formula  symmetry  theory  density of states within about 0.2 eV of the Fermi energy [states/eV per atom]  avg. Fermi velocity vF [10⁵ m/s]
TaMoAu2  Pmmm  MS2  0.873  4.379